DFT results

According to DFT-r2SCAN, Ru2BiO6 in P-31m, trigonal (+3% biaxial strain in (0001), no Poisson relaxation) has an energy difference ΔE with respect to the unstrained lattice of 26.12 meV per atom and a mean in-plane stress (negative in compression) of 11.02 GPa.
According to PET-OMAD-S (machine-learned potential), TlSe-type In0.5Ga0.5Se in I4/mcm, tetragonal (+2.4% [110] uniaxial strain, lateral dimensions fixed) has an energy difference ΔE with respect to the unstrained lattice of 1.760 meV per atom and an applied uniaxial stress (σ > 0 for tension) of 0.912 GPa.
At the DFT-PBEsol level, NaSbS2 in C2/m (+3% biaxial strain in the (001) plane, other dimensions held) (remark: doubtful) shows an energy difference ΔE with respect to the unstrained lattice of 12.21 meV per atom.
According to PET-OMat-S (machine-learned potential), Hg4Zn4SeSTe6 in P1, triclinic ((001) plane strained biaxially by +3.6%) has an energy difference ΔE with respect to the unstrained lattice of 16.29 meV per atom and a mean in-plane stress (negative in compression) of 2.300 GPa.
According to PET-OMAD-S+D3(BJ) (machine-learned potential), γ-InSe in R3m (-2% uniaxial strain along [1-100]) has an energy difference ΔE with respect to the unstrained lattice of 2.060 meV per atom and an applied uniaxial stress (σ > 0 for tension) of -1.179 GPa.
According to PET-MAD-S 1.6 (machine-learned potential), TiSn3S7Se in R3m (+2% uniaxial strain along [0001]) has an energy difference ΔE with respect to the unstrained lattice of 2.432 meV per atom and an applied uniaxial stress (σ > 0 for tension) of 1.692 GPa.
At the PET-OMat-S (machine-learned potential) level, VAu4 in C2/m, monoclinic ((001) plane strained biaxially by -2.4%) shows an energy difference ΔE with respect to the unstrained lattice of 8.870 meV per atom and a mean in-plane stress (negative in compression) of -3.350 GPa.
At the PET-OMAD-S+D3(BJ) (machine-learned potential) level, delafossite CuAlO2 in R-3m (+2% uniaxial strain along [1-100]) shows an energy difference ΔE with respect to the unstrained lattice of 3.259 meV per atom and an applied uniaxial stress (σ > 0 for tension) of 5.283 GPa.
According to rigid-ion Morse (force field), triclinic CaGe2O5 ((001) plane strained biaxially by -1.5%) (remark: doubtful) has an energy difference ΔE with respect to the unstrained lattice of 4.358 meV per atom and a mean in-plane stress (negative in compression) of -4.048 GPa.
At the PET-MAD-S 1.6 (machine-learned potential) level, V2GaC MAX phase (+1% [1-100] uniaxial strain, lateral dimensions fixed) shows an energy difference ΔE with respect to the unstrained lattice of 1.030 meV per atom and an applied uniaxial stress (σ > 0 for tension) of 2.802 GPa.
According to DFT-PBEsol, stannite-type Cu2HgSnSe4 ((001) plane strained biaxially by +2.4%) has an energy difference ΔE with respect to the unstrained lattice of 4.727 meV per atom and a mean in-plane stress (negative in compression) of 1.305 GPa.
According to DFT-PBEsol, In3PAs2 in Imm2, orthorhombic ((001) plane strained biaxially by -0.8%) has an energy difference ΔE with respect to the unstrained lattice of 0.873 meV per atom and a mean in-plane stress (negative in compression) of -0.638 GPa.
According to MACE-MPA-0 (machine-learned potential), Sn5Pb2Si3 in Imm2 (-0.5% biaxial strain in the (001) plane) (remark: doubtful: it relaxed to a cell whose proportions differ from the given one's by over 8%) has an energy difference ΔE with respect to the unstrained lattice of 0.108 meV per atom and a mean in-plane stress (negative in compression) of -0.107 GPa.
According to DFT-PBEsol, La2CdPtO6 in R-3, rhombohedral (-2.4% axial strain in the [1-100] direction) has an energy difference ΔE with respect to the unstrained lattice of 1.658 meV per atom and an applied uniaxial stress (σ > 0 for tension) of -0.401 GPa.
At the DFT-r2SCAN level, IrCu4Ag in P3m1, trigonal (+1% axial strain in the [11-20] direction) shows an energy difference ΔE with respect to the unstrained lattice of 0.546 meV per atom and an applied uniaxial stress (σ > 0 for tension) of 1.353 GPa.
At the GFN1-xTB (tight binding) level, Ga4AlInN6 in R3 (-1% biaxial strain in the (11-20) plane) shows an energy difference ΔE with respect to the unstrained lattice of 1.532 meV per atom and a mean in-plane stress (negative in compression) of -1.862 GPa.
According to DFT-PBEsol, Bi-IV in Cmce (-3% uniaxial strain along [010], other dimensions held) (remark: doubtful) has an energy difference ΔE with respect to the unstrained lattice of 7.086 meV per atom.
At the GFN1-xTB (tight binding) level, In3Al2P3As2 in R3m, rhombohedral (-3.6% biaxial strain in (0001), no Poisson relaxation) shows an energy difference ΔE with respect to the unstrained lattice of 31.58 meV per atom and a mean in-plane stress (negative in compression) of -6.231 GPa.
At the PET-MAD-S 1.6 (machine-learned potential) level, TiNiGe in P-62m, hexagonal ((10-10) plane strained biaxially by +0.8%) shows an energy difference ΔE with respect to the unstrained lattice of 1.454 meV per atom and a mean in-plane stress (negative in compression) of 2.049 GPa.
At the DFT-PBEsol level, ordered GaP0.5As0.5 in Cm, monoclinic (+3% biaxial strain in (010), no Poisson relaxation) shows an energy difference ΔE with respect to the unstrained lattice of 21.17 meV per atom and a mean in-plane stress (negative in compression) of 4.959 GPa.
At the MACE-MPA-0 (machine-learned potential) level, a 2D sheet of HfZrTaS6 (biaxially strained in plane by +2.4%) shows an energy difference ΔE with respect to the unstrained lattice of 12.47 meV per atom and a mean normal membrane stress (tension positive) of 2.104 N/m.
At the PET-OMat-S (machine-learned potential) level, Ge3SeTe2 in Pmmn (+2.4% uniaxial strain along [100]) shows an energy difference ΔE with respect to the unstrained lattice of 2.266 meV per atom and an applied uniaxial stress (σ > 0 for tension) of 1.173 GPa.
At the MACE-MPA-0 (machine-learned potential) level, Ga2ScAl3N4P2 in Cm, monoclinic ((001) plane strained biaxially by +2%) shows an energy difference ΔE with respect to the unstrained lattice of 5.756 meV per atom and a mean in-plane stress (negative in compression) of 2.965 GPa.
At the rev-vdW-DF2 level, Mo2SSe2Te in P3m1 (+3% biaxial strain in the (0001) plane) shows an energy difference ΔE with respect to the unstrained lattice of 22.47 meV per atom and a mean in-plane stress (negative in compression) of 5.583 GPa.
According to PET-OMAD-S (machine-learned potential), Hf3NbCN2 in Imm2, orthorhombic (-1% axial strain in the [001] direction) has an energy difference ΔE with respect to the unstrained lattice of 1.480 meV per atom and an applied uniaxial stress (σ > 0 for tension) of -3.797 GPa.
At the DFT-PBEsol level, tungstic oxide in P-42_1m, tetragonal (-2.4% axial strain in the [001] direction) shows an energy difference ΔE with respect to the unstrained lattice of 3.445 meV per atom and an applied uniaxial stress (σ > 0 for tension) of -0.024 GPa.
At the PET-MAD-S 1.6 (machine-learned potential) level, Pb4HgTe5 in I4/mmm, tetragonal ((001) plane strained biaxially by +2%) shows an energy difference ΔE with respect to the unstrained lattice of 7.887 meV per atom and a mean in-plane stress (negative in compression) of 1.744 GPa.
According to PET-OMAD-S (machine-learned potential), NiCuAl2 in P4/mmm, tetragonal (+2% biaxial strain in (001), no Poisson relaxation) has an energy difference ΔE with respect to the unstrained lattice of 8.255 meV per atom and a mean in-plane stress (negative in compression) of 5.146 GPa.
According to DFT-r2SCAN, TlSe-type In0.5Ga0.5Te ((100) plane strained biaxially by -2%) has an energy difference ΔE with respect to the unstrained lattice of 4.441 meV per atom and a mean in-plane stress (negative in compression) of -1.141 GPa.
At the PBEsol+U level, a 2D sheet of zinc dichloride (biaxially strained in plane by -0.75%) shows an energy difference ΔE with respect to the unstrained lattice of 0.936 meV per atom and a mean normal membrane stress (tension positive) of -0.499 N/m.
At the DFT-r2SCAN level, K2NiF4-type strontium orthostannate in I4/mmm, tetragonal (-3% [110] uniaxial strain, lateral dimensions fixed) shows an energy difference ΔE with respect to the unstrained lattice of 9.804 meV per atom and an applied uniaxial stress (σ > 0 for tension) of -6.876 GPa.
At the Stillinger-Weber (force field) level, Cd4HgSe2Te3 in R3m, rhombohedral (+1.2% axial strain in the [11-20] direction) shows an energy difference ΔE with respect to the unstrained lattice of 0.823 meV per atom and an applied uniaxial stress (σ > 0 for tension) of 0.696 GPa.